## a-InGaZnO4, Ga atom (neighbours O at 1.81, 1.83, 1.84 and 1.89 Å; nearest metal Zn at 3.09 Å; 2.44 Å from the defect) at interstitial H (charge +1; as a hydroxyl; nearest metals Zn at 2.2 Å, Ga at 2.4 Å, In at 2.7 Å, Ga at 2.8 Å and In at 2.9 Å)
LAK on r²SCAN geometries results
remark: such values missed their lab check; a learned potential made the glass
quadrupole coupling C_Q of ⁷¹Ga: 18.6 MHz
field-gradient asymmetry η: 0.58